First-principles data

Formula  Space group  Method  Remark  Result
MgCd₆S₇  No. 160  TASK  -  directional harmonic mean hole mass ⟨1/m_h*⟩⁻¹ 0.580 m₀
ScAlO3  R3c  TASK  -  directional harmonic mean hole mass ⟨1/m_h*⟩⁻¹ 1.212 m₀
BaYNO  P4/mmm  SCAN  -  directional harmonic mean hole mass ⟨1/m_h*⟩⁻¹ 0.244 m₀
Al₂AsSb  No. 122  rSCAN  -  directional harmonic mean hole mass ⟨1/m_h*⟩⁻¹ 0.270 m₀
Li₆NI₃  No. 164  r²SCAN  -  directional harmonic mean hole mass ⟨1/m_h*⟩⁻¹ 1.249 m₀
Al₂Se₅  No. 87  r²SCAN  -  directional harmonic mean hole mass ⟨1/m_h*⟩⁻¹ 0.843 m₀
InSiO₃  No. 162  r²SCAN  -  directional harmonic mean hole mass ⟨1/m_h*⟩⁻¹ 1.024 m₀; ω_max(Γ) of the simulation cell 882.0 cm^-1
La₄Se₃SAt₄  No. 8  rVV10  -  directional harmonic mean hole mass ⟨1/m_h*⟩⁻¹ 0.550 m₀; G_VRH 9.78 GPa; VRH Young's modulus 26.08 GPa; ω_max(Γ) of the simulation cell 231.6 cm^-1; LaSAt–LaSeAt mixing energy (R3̄m endmembers as reference) 5.175 meV per atom; Voigt-Reuss-Hill Poisson ratio ν_VRH 0.333
GaAuHf  No. 216  PBEsol  -  directional harmonic mean hole mass ⟨1/m_h*⟩⁻¹ 0.738 m₀; G_VRH 55.23 GPa; VRH Young's modulus 146.0 GPa; elastic stiffness c11 185.2 GPa; elastic stiffness c12 112.2 GPa
Ga₄CdZnO₈  No. 216  TPSS  doubtful  directional harmonic mean hole mass ⟨1/m_h*⟩⁻¹ 2.008 m₀
AgCuMgSnTe4  I-4  EV93  -  directional harmonic mean hole mass ⟨1/m_h*⟩⁻¹ 0.204 m₀
KB₂TaO₆  No. 148  PBEsol  doubtful  directional harmonic mean hole mass ⟨1/m_h*⟩⁻¹ 4.405 m₀
BaPdO3  P63/mmc  OFR2  doubtful  directional harmonic mean hole mass ⟨1/m_h*⟩⁻¹ 2.741 m₀
Ga₄In₂PSb₅  No. 156  HSE06  doubtful: the gap is so narrow that the bands may be inverted  directional harmonic mean hole mass ⟨1/m_h*⟩⁻¹ 0.106 m₀
CdSr₂AsSb  No. 36  TASK  -  directional harmonic mean hole mass ⟨1/m_h*⟩⁻¹ 0.433 m₀
MgGeSe2  P63mc  MVS  -  directional harmonic mean hole mass ⟨1/m_h*⟩⁻¹ 0.813 m₀
Co₂SbAsSe₂  No. 4  r²SCAN  -  directional harmonic mean hole mass ⟨1/m_h*⟩⁻¹ 0.443 m₀
Al₄Ga₃Sb₇  No. 160  OFR2  -  directional harmonic mean hole mass ⟨1/m_h*⟩⁻¹ 0.130 m₀
Be2Sn2PAs3  C2  rMS-RPBEl  -  directional harmonic mean hole mass ⟨1/m_h*⟩⁻¹ 0.182 m₀
Al₆Mg₂CaC₆  No. 162  WC  -  directional harmonic mean hole mass ⟨1/m_h*⟩⁻¹ 0.653 m₀
Sc₂Mg₂N₂SO  No. 139  HSE06  -  directional harmonic mean hole mass ⟨1/m_h*⟩⁻¹ 0.377 m₀; G_VRH 111.5 GPa; VRH Young's modulus 270.1 GPa; ω_max(Γ) of the simulation cell 572.3 cm^-1; Voigt-Reuss-Hill Poisson ratio ν_VRH 0.211; aggregate compressional wave velocity V_P 9.164 km s⁻¹
Cd₂Ag₄Si₂SeS₇  No. 6  PBEsol  -  directional harmonic mean hole mass ⟨1/m_h*⟩⁻¹ 0.650 m₀; G_VRH 17.46 GPa; VRH Young's modulus 48.05 GPa; ω_max(Γ) of the simulation cell 502.1 cm^-1; Ag₂CdSiS₄–Ag₂CdSiSe₄ mixing energy (Pmn21 endmembers as reference) 3.277 meV per atom; Voigt-Reuss-Hill Poisson ratio ν_VRH 0.376
InCu₂BSe₄  No. 82  PBEsol  -  directional harmonic mean hole mass ⟨1/m_h*⟩⁻¹ 0.190 m₀; G_VRH 31.14 GPa; VRH Young's modulus 82.38 GPa; elastic stiffness c11 104.4 GPa; elastic stiffness c12 60.99 GPa
NbLi₃O₄  No. 44  TASK  doubtful  directional harmonic mean hole mass ⟨1/m_h*⟩⁻¹ 3.464 m₀